Simulation summary

Crystal & Symmetry & System & Method & Remark & Result \\
\hline
amorphous indium gallium oxide with an atomic In:Ga ratio of 3:1 & - & O atom (bonded to 2 In and 1 Ga; 3.18 Å from the defect) at interstitial H (charge +1; as a hydroxyl; nearest metals In at 2.4 Å, In at 2.6 Å, Ga at 2.8 Å, In at 2.8 Å and In at 3.0 Å) & r²SCAN & not checked against measurements; a learned potential made the glass; includes a lasting rearrangement of the glass; without the cell's charged background, about 0.2 eV higher per unit of positive charge; with the core hole its sign may differ & O 1s binding energy shift in the initial-state approximation, relative to the O mean in the pristine film 0.56 eV; ΔE_B(O 1s, initial state) with respect to the same site in the defect-free cell 0.16 eV \\
gaseous WOF2 & - & name: difluorooxotungsten & binary-encounter-Bethe (BEB) theory on G0W0 levels//ωB97X-D3(BJ) & not checked against measurements & Maxwellian-averaged ionization rate coefficient at an electron temperature of 2 eV 2.4e-16 m³/s; Maxwellian-averaged ionization rate coefficient at an electron temperature of 3 eV 1.7e-15 m³/s; Maxwellian-averaged ionization rate coefficient at an electron temperature of 5 eV 9.9e-15 m³/s; Maxwellian-averaged ionization rate coefficient at an electron temperature of 10 eV 5.1e-14 m³/s \\
cobalt atom in place of aluminum at the Σ5 [001](310) symmetric tilt grain boundary in L12 Al3Sc & - & one segregated atom for every 1.06 nm² of boundary & r²SCAN & not checked against measurements & min E_seg vs. substitutional solute in bulk Al3Sc (E_seg < 0: segregation favored) -1.34 eV \\
the reaction MoOBr3* → MoOBr2* + Br* on Si-terminated Mo5Si3(110) & - & - & harmonic transition-state theory on rev-vdW-DF2 & this method missed its lab check on barriers; the barrier may be too low, as DFT didn't follow the whole path & 200 °C forward rate constant, log10(k/s⁻¹) 9.8; 300 °C forward rate constant, log10(k/s⁻¹) 10.3; 400 °C forward rate constant, log10(k/s⁻¹) 10.6; log10 of the backward rate constant in site⁻¹ s⁻¹ at 300 °C and unit coverages 2.9 \\
beta-Ga2O3 & - & Be_{Ga}-V_{O}, charge 0, spin 1/2, on the Ga site with 4 O at a mean 1.84 Å and the O site with 3 Ga at a mean 1.91 Å, about Cs symmetry, nucleus: Ga with 4 O at 1.83 to 1.88 Å, 3.42 Å from the atom with the most spin & r2SCAN on HSE06 geometries & this charge is never the stable one & ⁶⁹Ga quadrupole coupling constant 16.6 MHz; net spin within the atom's Voronoi cell 0.015 electrons \\
loss of one H atom from adsorbed CH3CH(CH3)OH to the Mo(110) surface, leaving CH3CH(CH2)OH* and H*, at a fluorine precoverage of 10.7 atoms per nm² & - & 1.12 nm² of surface per periodic cell & rev-vdW-DF2 & this method missed its lab check on clean surfaces' barriers; the layer has a lower arrangement that the search missed; the layer rearranges into a higher form than its reference, and a lower one may exist; any barrier to entering the layer is left out & transition-state energy relative to the gas-phase reactant -0.25 eV \\
a shorted capacitor of wurtzite Al0.67Sc0.33N (0001) between Pt(111) electrodes & - & 8 cation planes thick, ordered alloy with zigzag chains of the rarer cation, fcc Pt strained to fit the film, abrupt single-domain model, with Sc in place of all the outermost cations at its top interface, polarized toward the top interface & r2SCAN+rVV10 & not checked against measurements & P_z(mid-film structure) − P_z(layered hexagonal) at zero field 111.5 μC cm⁻²; electric displacement field at the center of the film 114.6 μC cm⁻²; perpendicular strain ε_⊥ at the centre of the film, measured from bulk with the same in-plane lattice 0.6 %; average out-of-plane polar cation–anion displacement in the bulk 0.50 Å \\
fluorinated (-111) surface of monoclinic HfO2 with 18.3 F atoms per nm² & - & surface F atom (bonded to 2 Hf; 0.3 Å below the adsorbate-free surface's top heavy atom; one of 2 alike) beside intact adsorbed Hf(NEtMe)4, surface coverage 0.76 nm⁻² & PBEsol ΔSCF on r2SCAN+rVV10 geometries & its lab check passed, but had no case like this; the surface is metastable, as it has a lower form; a bond of the surface opens & E_B(F 1s) (adsorbate-free surface E_vac = 0, calibrated to one experimental line) 692.15 eV \\
cassiterite (SnO2) & - & Nb_{Sn}-V_{Sn}, charge -2, spin 1/2, about C1 symmetry, nucleus: Sn with 6 O at 1.93 to 2.12 Å, 2.1 Å from the atom with the most spin & DD-PBE0 on HSE06 geometries & - & net spin within the atom's Voronoi cell -0.005 electrons \\
amorphous multicomponent oxide with In, Ga and Zn cations in a mole ratio of 1:1:2 & - & O atom (neighbours Ga at 1.86 Å (which has 3 O), Zn at 1.96 Å (4 O), Zn at 2.09 Å (5 O), Zn at 2.10 Å (4 O); 3.26 Å from the defect) at an O vacancy with one H 3.4 Å away (charge 0; as H on metal; the missing O was bonded to 2 Ga and 1 Zn; the metals nearest to the vacant site are Ga at 1.3 Å, Ga at 2.0 Å, Zn at 2.6 Å, Zn at 3.1 Å and Zn at 3.4 Å) & LAK on r2SCAN geometries & a learned potential made the glass; this form is never the stable one in HSE06 & site-projected s spin magnetisation (PAW sphere) 0.003 electrons; l = 1 projected spin population in the atom's PAW augmentation sphere 0.061 electrons \\
interstitially incorporated Co in amorphous In2O3 & - & q = +3, E_F = E_g/2 above the VBM, average of the lowest-energy sites of all cells & r²SCAN & not checked against measurements; a learned potential made the glass & solution energy relative to bulk Co -2.68 eV; solution energy relative to a free Co atom -7.30 eV \\
ZrSi2 & Cmcm, orthorhombic & Ge diffusion by exchange with a vacancy, Si-site substitution with a V_Si partner, c < a < b setting & RPBE on r2SCAN geometries & not checked against measurements; activation energies built on it missed their lab check & E_m in the (010) plane 1.14 eV; upper bound on the 3D migration barrier 1.77 eV; highest transition-state energy among the impurity hops, referenced to the ground-state impurity–vacancy complex 0.89 eV \\
amorphous multicomponent oxide with In, Ga and Zn cations in a mole ratio of 2:1:1 & - & O atom (neighbours Zn at 1.92 Å (which has 4 O), In at 2.04 Å (5 O), In at 2.07 Å (6 O), Ga at 2.33 Å (5 O)), no defects, quench #6, broadening = 1 eV, energy calibrated to expt. ZnO peak & LAK with a full core hole on r2SCAN geometries & not checked against measurements; a learned potential made the glass & O K-edge σ_abs at peak 1 of 4 0.95 Mb; oxygen K-edge photoabsorption cross section at peak 2 of 4 0.93 Mb; O K-edge NEXAFS cross section at the 3rd of 4 maxima 0.64 Mb; O K-edge absorption cross section at the 4th of 4 peaks 0.48 Mb \\
amorphous gallium zinc oxide with an atomic Ga:Zn ratio of 1:2 & - & mean spectrum of 8 random O atoms, no defects, quench #6, broadening = 1 eV, energy calibrated to expt. ZnO peak & r2SCAN with a full core hole & not checked against measurements; a learned potential made the glass & absorption cross-section at the only O K-edge peak 1.13 Mb \\
the reaction Cu(P(CH3)3)(acac)* → Cu(P(CH3)3)* + acac* on Al-terminated θ-CuAl2(001) precovered with 10.9 Al per nm² & - & 1.83 nm² cell, acac: acetylacetonate & RPBE//rev-vdW-DF2 & the saddle has no imaginary mode on a rigid slab; an earlier saddle may be higher & transition-state energy relative to the gas-phase reactant -0.97 eV \\
gaseous P(SH)3 & - & name: tris(sulfanyl)phosphine & binary-encounter-Bethe (BEB) theory on G0W0 levels//ωB97X-D3(BJ) & this method missed its lab check & total electron-impact ionization cross section at the peak 16.8 Å² \\